{"compound": "amorphous In-Ga-Zn oxide (In:Ga:Zn = 1:3:2)", "system": "O atom (bonded to 2 In, 1 Ga and 1 Zn; 2.91 Å from the defect) at an O vacancy with one H 2.1 Å away (charge -1; as H on metal; the missing O was bonded to 1 In, 1 Ga and 1 Zn; the metals nearest to the vacant site are Zn at 1.5 Å, Ga at 1.6 Å, In at 2.4 Å, Ga at 3.1 Å and Zn at 3.3 Å)", "method": "r²SCAN", "remark": "not checked against measurements; a learned potential made the glass; the structure isn't a minimum in HSE06; metals trap two of the electrons, and in HSE06 such forms are almost never as stable as charge +1; without the cell's charged background, about 0.2 eV higher per unit of positive charge; with the core hole its sign may differ", "initial-state O 1s binding-energy shift (relative to its element's mean in the defect-free film) [eV]": 0.23, "initial-state O 1s binding-energy shift (relative to the same atom without the defect) [eV]": 0.10}
{"compound": "a bilayer of GaSe-type Ga2SSe (Se-Ga-Ga-S from the bottom) on ZrS2 in AbC BccB stacking", "system": "sites lettered from the bottom, anions in capitals, strained to a common lattice", "method": "HSE06-D3(BJ) on r2SCAN+rVV10 geometries", "remark": "not checked against measurements; sensitive to the layer spacing, which this method didn't relax", "energy relative to AbC AbbA stacking [meV per unit cell]": 20.30}
{"compound": "the aqueous cleavage of the Si-O bond of Si(OH)3-OSi(OH)3 (a cluster model of SiO2) by H3PO4", "system": "1 further explicit water, etchant at 1 mol/L, a second alternative to the lowest path found, associative path", "method": "PBE0-D3(BJ)/SMD//B3LYP-D4", "remark": "this method missed its lab check", "Gibbs energy barrier at 25 °C (largest rise from the reactants or any minimum reached first) [kJ/mol]": 82.8}
{"compound": "intermediate complex in the gas-phase insertion reaction of ZrF₄ with SiF₂ forming Zr(SiF₃)F₃", "system": "on the singlet surface, new bonds made with the old ones still present", "method": "ωB97X-D3(BJ)", "Zr-F distance (bond that the reaction breaks) [Å]": 2.27, "Zr-F Mayer bond order (bond that the reaction breaks)": 0.27, "Zr-Si distance (bond that the reaction forms) [Å]": 2.92, "Zr-Si Mayer bond order (bond that the reaction forms)": 0.08, "Si-F distance (bond that the reaction forms) [Å]": 1.75, "Si-F Mayer bond order (bond that the reaction forms)": 0.75}
{"compound": "reaction RuO(dmpd)* → RuO* + dmpd* on Ru(0001)", "system": "dmpd: 2,4-dimethylpentadienyl", "method": "RPBE//rev-vdW-DF2", "remark": "close to its periodic image, so may depend on the cell's size; the barrier may be far too high, as the path may not begin at the reactant's lowest pose; the saddle is mainly another motion than the bond's breaking", "activation barrier from the adsorbed reactant [eV]": 0.98}
{"compound": "MoSi₂ (moly disilicide)", "space_group": "I4/mmm, no. 139", "system": "V_Si–F complex, F coordination: 1 Mo + 4 Si", "method": "r²SCAN", "vibrational energy ħω of F in the fixed host (lowest of three modes) [meV]": 22, "vibrational energy ħω of F in the fixed host (middle of three modes) [meV]": 22, "vibrational energy ħω of F in the fixed host (highest of three modes) [meV]": 47}
{"compound": "aqueous cleavage of the Si-Si bond of SiH(OSiH3)2-SiH3 (a cluster model of silicon's native oxide) by F⁻ with NH4⁺", "system": "1 M pre-complexed etchant, +3 explicit H2O, associative route", "method": "ωB97M-V/SMD//B3LYP-D4", "remark": "this method missed its lab check", "Gibbs energy of the reactant complex relative to the separated reactants (25 °C) [kJ/mol]": 23.5, "Gibbs energy of the first transition state relative to the separated reactants (Si-F forms, 25 °C) [kJ/mol]": 36.9, "Gibbs energy of the first intermediate relative to the separated reactants (adduct, 25 °C) [kJ/mol]": 25.7, "Gibbs energy of the second transition state relative to the separated reactants (Si-Si breaks, 25 °C) [kJ/mol]": 55.5, "Gibbs energy of the second intermediate relative to the separated reactants (with the bond broken and a new group on the center, 25 °C) [kJ/mol]": 35.7, "Gibbs energy of the third transition state relative to the separated reactants (2 H transfers, 25 °C) [kJ/mol]": 52.2}
{"compound": "HfZrO4", "space_group": "Pc", "system": "Ga on Hf's site next to interstitial H, an ordered alloy, in its lowest form at each charge", "method": "DD-r2SCAN", "remark": "not checked against measurements", "lowest principal value of the elastic dipole (positive if it expands the crystal) (charge 0) [eV]": -5.8, "middle principal value of the elastic dipole (positive if it expands the crystal) (charge 0) [eV]": -0.5, "highest principal value of the elastic dipole (positive if it expands the crystal) (charge 0) [eV]": 8.8}
{"compound": "hydrogen at a Σ3 (112)[11̄0] symmetrical tilt grain boundary in face-centered cubic iridium", "system": "solute in interstitial positions, 2.76 per nm² of boundary area", "method": "PBEsol + Landauer transport", "remark": "the same calculation in r2SCAN missed its lab check on pure metals' clean boundaries; may not be converged; the boundary changed form in its last relaxation", "specific resistance added to the clean boundary's [fΩ m²]": -0.031, "specific resistance [fΩ m²]": 0.532, "mean electron reflection probability [%]": 51.7, "Landauer conductance per area [×10¹⁵ S/m²]": 0.9718}
{"compound": "otherwise H-covered diamond(110)", "system": "reaction H(g) + Cl* → HCl(g) (abstraction by a radical) at a surface C atom, a neighbouring C bears H, 1.07 nm² cell", "method": "r2SCAN+rVV10", "remark": "this method missed its lab check on barriers; no saddle was found", "activation barrier (from the start of the path) [eV]": 0.00, "overall barrier (largest rise from any state to a later one, desorption included) [eV]": 0.21}
{"compound": "a-InGaZnO₄ cooled at a rate of 270 × 10¹² K/s", "system": "O atom (bonded to 1 In, 1 Ga and 1 Zn; 2.76 Å from the defect) at an O vacancy with one H 3.6 Å away (charge -1; as H on metal; the missing O was bonded to 2 In and 1 Ga; the metals nearest to the vacant site are Zn at 1.5 Å, In at 1.9 Å, Zn at 2.1 Å, Zn at 2.6 Å and Ga at 3.0 Å)", "method": "LAK on r2SCAN geometries", "remark": "such values missed their lab check; a learned potential made the glass; metals trap two of the electrons, and in HSE06 such forms are almost never as stable as charge +1; includes a lasting rearrangement of the glass", "quadrupole coupling C_Q of ¹⁷O [MHz]": 5.82}
{"compound": "bare, unpassivated (101̄0) GaN", "system": "surface Ga atom (bonded to 3 N, and to F of the adsorbate; 0.1 Å below the adsorbate-free surface's top heavy atom; Ga-N 1.89 to 1.94 Å, Ga-adsorbate F 1.92 Å) beside intact adsorbed SiF4, 1.01 nm⁻² coverage", "method": "PBEsol ΔSCF on r2SCAN+rVV10 geometries", "remark": "its lab check passed, but had no case like this; partly dissociated, with a bond stretched by over 18%; its calibration, in a metal, may not carry over", "core-level Ga 2p3/2 binding energy (from the vacuum level of the adsorbate-free surface, calibrated to one measured line) [eV]": 1122.54}